* Fe2Ni3, (100) slab, t_film ≈ 7 Å, surface ∥ parent {211}_cubic, outermost Ni → Co: DFT-PBE net magnetic moment 1.69 μB/atom
* rhombohedral TiBr3 (titanium tribromide) [R-3], free-standing 2D crystal, 1L nanosheet: DFT (r2SCAN) net magnetic moment 0.25 μB/atom
* chromium orthovanadate-III: DFT-PBE net magnetic moment 0.50 μB/atom
* orthorhombic HfO8TiV2 [Pmmm]: DFT-PBE net magnetic moment 0.17 μB/atom
* FePd [R-3m], (11-20) surface, 6.7 Å film: DFT-PBEsol net magnetic moment 1.68 μB/atom
* delafossite PdCoO2 [R-3m], (11-20) surface, 4.2 Å film: DFT-PBEsol net magnetic moment 0.33 μB/atom
* CdI2-type FeBr2 [P-3m1], sheet, 1 layer: DFT-PBE net magnetic moment 1.33 μB/atom
* dhcp cobalt(0001) surface [P63/mmc], 9.9-Å-thick slab: DFT (LDA) net magnetic moment 1.58 μB/atom
* B20 cobalt monogermanide(001) surface, 9.3-Å-thick slab: DFT-PBE net magnetic moment 0.18 μB/atom
* tetragonal CoFeScTa(110) surface [P4mm], 4.3-Å-thick slab: DFT-PBE net magnetic moment 0.20 μB/atom
* tetragonal CoNiPd6 [P4/mmm]: LDA (VWN) net magnetic moment 0.53 μB/atom
* cubic Ba2O6RuSn [Fm-3m]: hybrid DFT (HSE06) net magnetic moment 0.21 μB/atom
* tetragonal Ba2CoHgO4 [P4/mmm]: WC net magnetic moment 0.24 μB/atom
* NiAs-type chromium antimonide(10-10) surface, 3.4-Å-thick slab: DFT (LDA) net magnetic moment 1.58 μB/atom
* tetragonal FeMn2Ni(110) surface [P4mm], 3.5-Å-thick slab: DFT (LDA) net magnetic moment 2.59 μB/atom
* orthorhombic CoNi4Y [Cmmm]: revPBE net magnetic moment 0.45 μB/atom
* cubic Ba2CaO6Os [Fm-3m]: revPBE net magnetic moment 0.18 μB/atom
* orthorhombic FeNi3(100) surface [Pmmn], 6.1-Å-thick slab: DFT-PBE net magnetic moment 1.21 μB/atom
* tetragonal CoMn2Ni [P4/mmm]: DFT-PBEsol net magnetic moment 2.18 μB/atom
* Nb (niobium metal), (110) slab, approx. thickness 12 Å, V instead of the outermost Nb: DFT-PBEsol net magnetic moment 0.54 μB/atom
* TiVO4 [P-421m], (100) surface, 9.1 Å film: r2SCAN+D3(BJ)-ATM net magnetic moment 0.17 μB/atom
* monoclinic NiPt5Si8V2 [Pm]: revTPSS net magnetic moment 0.18 μB/atom
* hexagonal Fe6Ge6Nb [P6/mmm]: DFT-PBE net magnetic moment 0.91 μB/atom
* FeCoB2 [Amm2], (010) surface, 4.3 Å film: r2SCAN+rVV10 net magnetic moment 0.75 μB/atom